{"formula": "HfMoC2", "sg": "R3m", "xc": "r2SCAN", "ε2^inter(0.5 eV)": 7.8, "ε2^inter(0.75 eV)": 8.3, "ε2^inter(1 eV)": 7.2, "ε2^inter(1.25 eV)": 5.5, "ε2^inter(1.5 eV)": 8.4, "ε2^inter(2 eV)": 23}
{"formula": "InLa2Pd2", "sg": "Immm, no. 71", "xc": "r2SCAN", "ε2^inter(3 eV)": 8.9, "ε2^inter(5 eV)": 8.5}
{"formula": "Co2Ta3Zr", "sg": "Fmm2, no. 42", "xc": "r2SCAN", "ε2^inter(3 eV)": 19, "ε2^inter(5 eV)": 10}
{"formula": "C4RhTi6", "sg": "Cmcm, no. 63", "xc": "r2SCAN", "ε2^inter(3 eV)": 16, "ε2^inter(5 eV)": 11}
{"formula": "MgNiSn6Sr2", "sg": "P-3m1, no. 164", "xc": "r2SCAN", "ε2^inter(0.5 eV)": 90, "ε2^inter(0.75 eV)": 55, "ε2^inter(1 eV)": 37, "ε2^inter(1.25 eV)": 29, "ε2^inter(1.5 eV)": 30, "ε2^inter(2 eV)": 21}
{"formula": "AgGaInSn", "sg": "Pmm2, no. 25", "xc": "r2SCAN", "ε2^inter(3 eV)": 6.8, "ε2^inter(5 eV)": 2.8}
{"formula": "Al8Ca3Y", "sg": "R3m, no. 160", "xc": "r2SCAN", "ε2^inter(0.5 eV)": 92, "ε2^inter(0.75 eV)": 47, "ε2^inter(1 eV)": 29, "ε2^inter(1.25 eV)": 19, "ε2^inter(1.5 eV)": 20, "ε2^inter(2 eV)": 19}
{"formula": "Ba2Ga4Si3Zn", "sg": "P-4m2, no. 115", "xc": "r2SCAN", "ε2^inter(0.5 eV)": 43, "ε2^inter(0.75 eV)": 26, "ε2^inter(1 eV)": 30, "ε2^inter(1.25 eV)": 25, "ε2^inter(1.5 eV)": 28, "ε2^inter(2 eV)": 26}
{"formula": "AlN2ZnZr4", "sg": "P-6m2, no. 187", "xc": "r2SCAN", "ε2^inter(3 eV)": 13, "ε2^inter(5 eV)": 6.8}
{"formula": "N2SZnZr4", "sg": "P-6m2, no. 187", "xc": "r2SCAN", "ε2^inter(0.5 eV)": 61, "ε2^inter(0.75 eV)": 48, "ε2^inter(1 eV)": 50, "ε2^inter(1.25 eV)": 33, "ε2^inter(1.5 eV)": 31, "ε2^inter(2 eV)": 17}
{"formula": "CaMg7Zn5", "sg": "Imm2", "xc": "r2SCAN", "ε2^inter(0.5 eV)": 140, "ε2^inter(0.75 eV)": 75, "ε2^inter(1 eV)": 53, "ε2^inter(1.25 eV)": 50, "ε2^inter(1.5 eV)": 37, "ε2^inter(2 eV)": 21}
{"formula": "AuIn3Sn", "sg": "C2/m, no. 12", "xc": "r2SCAN", "ε2^inter(0.5 eV)": 88, "ε2^inter(0.75 eV)": 79, "ε2^inter(1 eV)": 90, "ε2^inter(1.25 eV)": 80, "ε2^inter(1.5 eV)": 46, "ε2^inter(2 eV)": 25}
{"formula": "Ag4Zn8Al", "sg": "Pmm2", "xc": "r2SCAN", "ε2^inter(0.5 eV)": 147, "ε2^inter(0.75 eV)": 82, "ε2^inter(1 eV)": 39, "ε2^inter(1.25 eV)": 24, "ε2^inter(1.5 eV)": 18, "ε2^inter(2 eV)": 18}
{"formula": "Au2BiSb", "sg": "R-3m, no. 166", "xc": "r2SCAN+rVV10", "ε2^inter(3 eV)": 6.6, "ε2^inter(5 eV)": 3.3}
{"formula": "Ge2LaMg5", "sg": "Immm, no. 71", "xc": "r2SCAN", "ε2^inter(3 eV)": 17, "ε2^inter(5 eV)": 5.0}
{"formula": "Fe2Zn", "sg": "I4_1/amd, no. 141", "xc": "r2SCAN", "ε2^inter(3 eV)": 11, "ε2^inter(5 eV)": 6.3}
{"formula": "C2NU4", "sg": "R-3m, no. 166", "xc": "r2SCAN", "ε2^inter(3 eV)": 15, "ε2^inter(5 eV)": 13}
{"formula": "MnNiRuSi", "sg": "F-43m, no. 216", "xc": "r2SCAN", "ε2^inter(0.5 eV)": 28, "ε2^inter(0.75 eV)": 15, "ε2^inter(1 eV)": 9.5, "ε2^inter(1.25 eV)": 10, "ε2^inter(1.5 eV)": 16, "ε2^inter(2 eV)": 21}
{"formula": "Co2CuSe4", "sg": "C2/m, no. 12", "xc": "r2SCAN", "ε2^inter(3 eV)": 8.8, "ε2^inter(5 eV)": 6.1}
{"formula": "Au2Ca3Zn9", "sg": "Immm, no. 71", "xc": "r2SCAN", "ε2^inter(3 eV)": 8.6, "ε2^inter(5 eV)": 4.6}
{"formula": "AsSb2Y3", "sg": "I4/mmm, no. 139", "xc": "r2SCAN+rVV10", "ε2^inter(0.5 eV)": 5.4, "ε2^inter(0.75 eV)": 2.7, "ε2^inter(1 eV)": 7.3, "ε2^inter(1.25 eV)": 14, "ε2^inter(1.5 eV)": 13, "ε2^inter(2 eV)": 11}
{"formula": "C2RhTa4", "sg": "Cmcm, no. 63", "xc": "r2SCAN", "ε2^inter(3 eV)": 14, "ε2^inter(5 eV)": 13}
{"formula": "In3Ir2SnSr2", "sg": "Cm, no. 8", "xc": "r2SCAN", "ε2^inter(3 eV)": 11, "ε2^inter(5 eV)": 5.9}
{"formula": "CoGeLaSi2", "sg": "I4mm, no. 107", "xc": "r2SCAN", "ε2^inter(0.5 eV)": 49, "ε2^inter(0.75 eV)": 35, "ε2^inter(1 eV)": 19, "ε2^inter(1.25 eV)": 32, "ε2^inter(1.5 eV)": 33, "ε2^inter(2 eV)": 25}